the reaction Ru(C2H5)Cp(CO)2* + O* → Ru(C2H5)Cp(CO)* + CO2* on Ru(0001) was studied in rev-vdW-DF2 (remark: this method puts whole depositions too far uphill), where its reaction energy (each species adsorbed separately) equals 0.81 eV. Within rev-vdW-DF2, the reaction MoH2Cp2* → MoHCp2* + H* on Mo(321) (remark: this method puts whole depositions too far uphill) is found to have a reaction energy (each species adsorbed separately) of -1.11 eV. Within rev-vdW-DF2//r²SCAN+rVV10, the reaction benzotriazole → C6H4N3* + H* (by N-H scission, with the H going to the surface's N) on clean TiN(100) surface (1.16 nm² supercell) (remark: not checked against measurements) is found to have a reaction energy (from the separated reactants to the adsorbed products) of -1.34 eV. the reaction CH3C* → CH3* + C* on Ir(111) was studied in rev-vdW-DF2 (remark: not checked against measurements), where its reaction energy (each species adsorbed separately) equals 0.97 eV.